{"compound": "gas-phase reaction [AlCl2(NEtMe)]2 → 2 AlCl2(NEtMe)", "method": "CCSD(T)//PBE0-D3(BJ)", "remark": "not checked against measurements", "dissociation enthalpy at 298 K [kJ/mol]": 277.9}
{"compound": "bare Mo(110) versus amorphous Si2N2O with 1.7 NH2, 3.4 OH and 3.4 NH per nm²", "system": "initial uptake of MoO2Cl2 after the inhibitor (dimethylamino)trimethylsilane (100 Pa; a layer with a one-molecule gap in each cell wherever it stays), precursor at 10 Pa", "method": "transition-state theory on r2SCAN+rVV10 (no better than guessing on published processes)", "remark": "this method missed its lab check on sticking probabilities; first steps on ideal surfaces, not a film's selectivity; one patch of a glass that a learned potential made; the slab has a lower form; this approach missed its lab check on selectivity; uptake on Mo(110) may be too high", "lg of the substrate-to-substrate uptake rate ratio, Mo(110) divided by Si2N2O, T = 250 °C": 0.2, "lg of the substrate-to-substrate uptake rate ratio, Mo(110) divided by Si2N2O, T = 400 °C": 1.1, "lg of the substrate-to-substrate uptake rate ratio, Mo(110) divided by Si2N2O, T = 550 °C": 1.9}
{"compound": "Si-doped wurtzite Al0.67Sc0.33N with Si on 12.5% of cation sites and charge-compensating vacancies on 4.17% of cation sites", "system": "stress-free, one quasi-random Al24Sc16Si6N48 cell, uniform polarization reversal through the layered hexagonal structure", "method": "r2SCAN+rVV10", "average displacement of the anions with respect to the cations [Å]": 1.020, "Z* of an anion averaged over its travel [e]": -3.06}
{"compound": "reaction Hf(N(CH3)2)* + H* → Hf* + HN(CH3)2* on Si-terminated HfSi(210) (axes b < c < a)", "method": "harmonic transition-state theory on optB88-vdW//rev-vdW-DF2", "remark": "the same calculation in rev-vdW-DF2 missed its lab check on barriers; only an estimate, as no saddle converged", "base-10 logarithm of the per-site reverse rate constant in s⁻¹ at 300 °C and unit coverages": 6.7}
{"compound": "ordered In0.75Al0.25As", "space_group": "P-43m, #215", "system": "Cu replacing In (CuIn), an ordered alloy, with the pure elements as reservoirs", "method": "DFT-HSE06", "remark": "not converged with the cell's size; not checked against measurements", "energy of formation for net charge 0 with the electron chemical potential at the VBM [eV]": 2.43}
{"compound": "solid Gd(iPr-guan)3", "system": "molecular crystal, space group P-1, 2 formula units per primitive cell", "method": "PBE0-D4//rev-vdW-DF2", "remark": "the same calculation in rev-vdW-DF2 missed its lab check on differences between like compounds", "magnitude of the static lattice energy (vibrations neglected) [kJ/mol]": 120.2, "heat of sublimation at 298 K [kJ/mol]": 116.8, "D4 dispersion contribution to the static sublimation energy [kJ/mol]": 154.6}
{"compound": "ZrO2 (polar orthorhombic Pca2₁) doped with Ba on 3.12% of the cation sublattice and charge-balanced by vacancies on 1.56% of O sites", "system": "(001) film at +1% biaxial strain, one quasi-random Zr31BaO63 cell, uniform polarization reversal with the polar and spacer layers swapping roles", "method": "r2SCAN+rVV10", "remark": "not checked against measurements", "switching barrier E_b [meV per formula unit]": 37.7, "end-point energy difference of the switching path (final minus initial) at fixed dopant arrangement [meV per formula unit]": 24.2, "half the switched polarization along c [μC/cm²]": 45.0}
{"compound": "HfO2", "space_group": "Pca21", "system": "C on O's site, charge +3, spin 1/2, on the O site with 4 Hf at a mean 2.18 Å, about C1 symmetry, nucleus: Hf with 7 O at 2.02 to 2.28 Å, 3.21 Å from the atom with the most spin", "method": "DFT-HSE06", "remark": "the electron may be partly the host's own; the isotropic part lacks core polarization", "isotropic hyperfine coupling constant of ¹⁷⁷Hf [MHz]": 30.0, "¹⁷⁷Hf anisotropic hyperfine parameter b (A∥ = a + 2b) [MHz]": 1.89}
{"compound": "non-crystalline RuO2 skin on Ru(0001) carrying 3.8 OH groups per nm² (native oxide of ruthenium, modelled)", "system": "bis(ethylcyclopentadienyl)ruthenium adsorbed on a full inhibitor layer of (dimethylamino)trimethylsilane (bound by SiMe3(NMe2) + H* → SiC3H9* + C2H7N; 2.5 per nm²), less one molecule per cell,, 1.57 nm² cell, gas at 10 Pa", "method": "transition-state theory on r2SCAN+rVV10", "remark": "not checked against measurements; one patch of a glass that a learned potential made; with estimated vibrations", "log10 of the equilibrium fractional coverage of the molecular (non-dissociated) precursor state at 250 °C, ignoring its reactions": -6.5}
{"compound": "an adatom of Cl on free-standing monolayer MoSi2N4", "method": "rev-vdW-DF2", "remark": "not checked against measurements", "ΔH_f(q = 0) vs Cl2 gas [eV]": -0.17}
{"compound": "the reaction Ru(MeCp)2(g) + 6 N2H4(g) → Ru(s) + 12 HCN(g) + 13 H2(g)", "method": "RPBE//rev-vdW-DF2", "remark": "this method missed its lab check, putting depositions too far uphill", "E_elec(products) − E_elec(reactants) [eV]": 12.01, "reaction free energy at 200 °C with each gas at 1 bar [eV]": -3.80, "reaction free energy at 300 °C with each gas at 1 bar [eV]": -6.34, "reaction free energy at 400 °C with each gas at 1 bar [eV]": -8.91}
{"compound": "α-quartz silicon dioxide", "system": "Fe replacing Si (FeSi), net spin 5 μB at charge -1 and 4 μB at charge -2", "method": "r2SCAN + one-dimensional multiphonon theory with HSE06 coupling", "remark": "the repulsion is overstated; depends on where the coupling is taken; such values missed their lab check badly, and real capture can be far faster", "electron capture cross section by direct multiphonon emission at 300 K for the defect in charge state -1 [cm²]": 2.3e-24}
{"compound": "c-indium sesquioxide", "system": "Cr replacing In (CrIn), on the In site with 6 O neighbours at a mean 2.19 Å, net spin 2 μB at charge +1 and 3 μB at charge 0, in a metastable form at charge 0", "method": "DFT-HSE06", "remark": "such values missed their lab check", "lattice relaxation energy in charge state +1, starting from the relaxed structure of charge state 0 [eV]": 1.01, "electron–phonon coupling strength (Huang–Rhys factor) in charge state +1, from the geometry of charge state 0": 20, "effective vibrational energy ħΩ of the charge +1 state along the +1/0 configuration coordinate [meV]": 46, "lattice relaxation energy in charge state 0, starting from the relaxed structure of charge state +1 [eV]": 1.12, "electron–phonon coupling strength (Huang–Rhys factor) in charge state 0, from the geometry of charge state +1": 24, "effective vibrational energy ħΩ of the charge 0 state along the +1/0 configuration coordinate [meV]": 44}
{"compound": "aqueous-phase Ge–O bond cleavage by H2O in the Ge(OH)3-OSiH3 model cluster for the oxide of SiGe", "system": "3 further explicit waters, in pure water, associative path", "method": "DLPNO-CCSD(T)/CBS//B3LYP-D4 plus ωB97M-V/SMD solvation", "remark": "this method missed its lab check; the change with temperature is unreliable", "log10 of the per-bond transition state theory rate in s⁻¹ at 80 °C in pure H2O": 0.5, "log10 of the per-bond transition state theory rate in s⁻¹ at 160 °C in pure H2O": 0.9}
{"compound": "a stack of α-In2Se3-type In2S3 (fourfold side down), α-In2Se3-type In2S3 (fourfold side up) and α-In2Se3-type In2S3 (fourfold side down) (bottom to top) in AbBcA BaCcB CaAbC stacking", "system": "sites lettered from the bottom, anions in capitals", "method": "optB86b-vdW", "remark": "not checked against measurements", "cell parameter a (kept at the isolated-layer value) [Å]": 3.882, "E_b per interface [meV/Å^2]": 19.42, "potential step ΔV (upper minus lower vacuum) [mV]": -1429.1, "2D polarization P_z (+z upward, normal to the layers) [pC/m]": -12.654}
{"compound": "gas-phase dissociation WF5(NHMe)⁻ → WF4(NHMe) + F⁻", "method": "ωB97M-V//ωB97X-D3(BJ)", "remark": "not checked against measurements", "ΔE_diss(0 K) [eV]": 3.66}